HSE06 predicts that Hf₃CO₂ (space group Immm, no. 71) has an electronic DOS in a window of about ±0.2 eV centered on the Fermi energy of 0.246 states/eV per atom.

PET-OMat-S (machine-learned potential) predicts that BiCuO₄ (bismuth copper oxide) (space group Cmmm, no. 65) ((001) plane strained biaxially by +0.5%) has a lowest optical phonon frequency at Γ (imaginary shown as negative) of 41.67 1/cm.

PBEsol predicts that intermetallic V₉TiRe₂ (space group Cmmm, no. 65) has a mass density of 9.111 g cm⁻³, an average nearest-neighbour interatomic distance of 2.559 Å, a unit-cell parameter a of 4.258 Å, a b-axis lattice constant of 12.64 Å, a lattice parameter c of 5.950 Å and an average distance from Re to its 8 nearest neighbors of 2.599 Å.

r2SCAN gives ordered Cs₁.₅Rb₀.₅PdTe₂ (space group C2, no. 5) (remark: doubtful) an isotropically averaged refractive index n(λ → ∞) of 2.552.

PBEsol gives ordered In₀.₅Al₀.₅P₀.₂₅As₀.₇₅ (space group P3m1, no. 156) ((101̄0) plane strained biaxially by -1.2%) a lowest optical phonon frequency at Γ (imaginary shown as negative) of 38.24 1/cm.

r2SCAN gives intermetallic La₂PtGa (space group Amm2, no. 38) an isotropic aggregate VS of 1.275 km s⁻¹ and a Debye temperature (elastic) of 144.2 K.

GFN1-xTB (tight binding) predicts that WMo₂S₂Se₄ (space group Cm, no. 8) has a mean atomic volume of 18.6 Å³/atom.

r2SCAN+SOC gives Na₂CuAsTe₄ (space group I4̄2m, no. 121) an electronic DOS in a window of about ±0.2 eV centered on the Fermi energy of 0.445 states/eV per atom.

PBEsol predicts that Hf₄AlC₂Te (space group P6̄m2, no. 187) has an electronic DOS in a window of about ±0.2 eV centered on the Fermi energy of 0.203 states/eV per atom.

rigid-ion Morse (force field) predicts that ordered MgZr₀.₅Ti₁.₅O₅ (space group Cm, no. 8) has a VRH shear modulus G of 72.17 GPa, a Young's modulus (Voigt–Reuss–Hill average) of 188.6 GPa, a maximum phonon frequency at Γ (simulation cell) of 1102 1/cm, a formation energy referenced to the Cmcm phases of MgTi₂O₅ and MgZr₂O₅ of 32.70 meV/atom, a ν_VRH of 0.307 and a longitudinal sound velocity vl (polycrystalline) of 8.287 km s⁻¹.

r2SCAN gives intermetallic SrAg₅ (space group F4̄3m, no. 216) (fixed CaAg₅ cell) a lowest optical phonon frequency at Γ (imaginary shown as negative) of 59.40 1/cm.

r2SCAN predicts that ordered In₀.₂Al₀.₈Sb (space group I4̄m2, no. 119) ((001) plane strained biaxially by -0.8%) has a unit-cell parameter a of 4.385 Å, a lattice parameter c of 31.48 Å, a mass density of 4.561 g cm⁻³, an average nearest-neighbour interatomic distance of 2.686 Å, a shortest Sb–neighbor distance in the first coordination shell of 2.667 Å and a maximum distance from Sb to its first-shell neighbors of 2.797 Å.

r2SCAN gives Cs₂KInBr₄ (cesium potassium indium bromide) (space group P2/m, no. 10) (remark: doubtful) a mh* (harmonic average over directions) of 1.344 m₀.

PBEsol predicts that Ge₃Si₁₁ (space group R3m, no. 160) has a second-order elastic constant C13 of 40.19 GPa, a second-order elastic constant C33 of 183.9 GPa, a second-order elastic constant C44 of 53.94 GPa, a ν_VRH of 0.225, a calculated Vickers hardness (empirical relation) of 9.022 GPa and a longitudinal sound velocity vl (polycrystalline) of 7.437 km s⁻¹.

r2SCAN+D3(BJ) predicts that aluminum monotelluride (space group C2/m, no. 12) has an average distance from Al to its 4 nearest neighbors of 2.642 Å.

r2SCAN predicts that Li₂CaPbBr₆ (lithium calcium lead bromide) (space group R3, no. 146) has a lowest optical phonon frequency at Γ (imaginary shown as negative) of 47.95 1/cm.

PET-OMat-S (machine-learned potential) predicts that ordered In₀.₃₇₅Ga₀.₆₂₅P (space group P3m1, no. 156) has a second-order elastic constant C44 of 33.12 GPa, a ν_VRH of 0.257, a calculated Vickers hardness (empirical relation) of 5.833 GPa, a longitudinal sound velocity vl (polycrystalline) of 5.267 km s⁻¹, an isotropic aggregate VS of 3.013 km s⁻¹ and a Debye temperature (elastic) of 350.7 K.

LDA+SOC predicts that Fr₂KYBr₆ (francium potassium yttrium bromide) (space group Fm3̄m, no. 225) has an enthalpy of formation of -2.10 eV per atom.

MS0 gives intermetallic Sr₂PdPt (space group R3m, no. 160) an electronic DOS in a window of about ±0.2 eV centered on the Fermi energy of 0.686 states/eV per atom and an average band velocity magnitude at EF of 2.648 10⁵ m/s.

r2SCAN+D3(BJ)-ATM gives ordered Mg₀.₂₅Cd₀.₇₅Se₀.₅S₀.₅ (space group Cmm2, no. 35) a mean atomic volume of 26.0 Å³/atom.

r2SCAN gives strontium plumbate (space group R3̄, no. 148) a mass density of 7.147 g cm⁻³, an average nearest-neighbour interatomic distance of 2.223 Å, a unit-cell parameter a of 5.836 Å, a lattice parameter c of 16.20 Å and an average Sr-site bond length (6 nearest neighbors) of 2.532 Å. Experiment gives SrPbO3 (perovskite, Pnma) a density of 7.828 g/cm³ (from unit-cell volume).

PBEsol predicts that MgIn2SeS3 (space group P1) (+3.6% uniaxial strain along [100], other dimensions held) has a static dielectric constant of 9.0.

DD-PBE0 gives Cd₆SeTe₅ (space group R3, no. 146) a computed min. direct gap of 1.371 eV.

LDA gives Cd2GeSiP4 (space group I-4) (remark: doubtful: it includes the strain energy of another functional's geometry) an enthalpy of formation of -0.14 eV per atom.